Computed values

Calculations on the reaction Si(nPr)(OMe)3 → Si(nPr)(OMe)2* + OMe* (Si(nPr)(OMe)3 = trimethoxy(propyl)silane) on amorphous TiO2 with 4.1 OH per nm² (1.46 nm² cell) with optB88-vdW//r2SCAN+rVV10 (remark: not checked against measurements; one patch of a glass that a learned potential made) yield an energy change of reaction from isolated reactants to adsorbed products of -1.65 eV.

Calculations on C2H4(ads) → CH2CH(ads) + H(ads) on Si-terminated IrSi(011) (axes b < a < c) with RPBE//rev-vdW-DF2 yield an activation energy from the adsorbed reactant of 0.77 eV and a transition-state energy referenced to the vapor-phase reactant of 0.30 eV.

With ωB97M-V//ωB97X-D3(BJ), we obtain for the reactant complex of the gas-phase protolysis WH2Cp2 + HCOOH → WH(HCOO)Cp2 + H2 (spin singlet) (remark: not checked against measurements) a relative enthalpy ΔH at 298 K (isolated reactants taken as zero) of -40.7 kJ/mol.

Calculations on a Zn atom (neighbours O at 1.94, 2.02, 2.03 and 2.11 Å; H at 1.89 Å; nearest metal Zn at 2.80 Å; 1.89 Å from the defect) at interstitial H (charge 0; as H on metal; nearest metals Zn at 1.8 Å, Zn at 1.9 Å, Ga at 2.5 Å, Ga at 3.2 Å and Zn at 3.5 Å) in amorphous Ga-Zn oxide (Ga:Zn = 1:1) with LAK on r2SCAN geometries (remark: a learned potential made the glass; the structure isn't a minimum in HSE06; the isotropic part lacks core polarization; this form is never the stable one in HSE06) yield a Fermi contact term a_iso for ⁶⁷Zn of -27.1 MHz, a ⁶⁷Zn hyperfine coupling Axx (smallest-magnitude principal value) of -17.8 MHz, a ⁶⁷Zn hyperfine principal value (intermediate in magnitude) of -27.2 MHz and a principal value of A(⁶⁷Zn) with the largest magnitude of -36.4 MHz.

With r2SCAN meta-GGA, we obtain for the N-H pair (N_{O}–H_{i}) in InGaZnO4 (indium gallium zinc oxide) (space group P2/m) (Ga and Zn ordered in rows, charge 0, Cs symmetry, local vibrational mode: the highest of 3, mainly a stretch of N-H) a deuterium isotopic shift Δν in the harmonic approximation (D substituted for the defect H) of -957.6 cm^-1, a harmonic isotopic frequency ratio ω_H/ωD (D substituted for the H atom of the defect) of 1.374 and a harmonic wavenumber shift Δν for ¹⁵N-for-¹⁴N substitution at the defect's nitrogen atom of -6.7 cm^-1.

Calculations on the band of the rock of CH2 bonded to C and Si (mixed with the rock of CH2 bonded to two C; the lower in wavenumber of 2 such; one mode per cell) at the reacting site after the step O-H* + Si(nPr)(OMe)3 → O-Si(nPr)(OMe)2* + MeOH on OH-terminated amorphous SiO2 (4.1 OH nm⁻²) (in-plane cell area of 1.5 nm²) with DFT (PBEsol) (remark: not checked against measurements; one small patch, and a learned potential made the glass; the product may have lower forms; less sure, as it couples to atoms that were held) yield an infrared intensity per cell for polarization perpendicular to the surface of 19 km/mol.

With PBEsol on rescaled r2SCAN geometries, we obtain for a free-standing wire, 0.94 nm across and running along [10-10], of Ru (space group P63/mmc) (24 atoms per unit cell, T = 300 K, transport along the wire axis) (remark: not checked against measurements; functionals differ widely on its moments) a Sharvin conductance of 7.70 G₀, a G_ballistic/A of 0.871 ×10¹⁵ S/m², a per-area ballistic conductance ratio (G/A)/(G/A)_bulk of 0.614 and a ratio of electrical conductivity to that of the bulk for a common constant relaxation time of 0.178.

With ωB97X-D3(BJ), we obtain for the first-order saddle point along the gas-phase abstraction path from MoOCl3 + CH3 to MoOCl2 + CH3Cl (reaction in the triplet state) an abs(ν_imag) of 485 cm^-1, a length of the extra molybdenum-carbon bond connecting the two reaction partners of 3.92 Å, a MBO(Mo–C) for the additional bond between reactants 1 and 2 of 0.16, a Hirshfeld charge of the first reactant fragment of -0.10 e and a net unpaired spin population on the atoms from the first reactant of 1.36.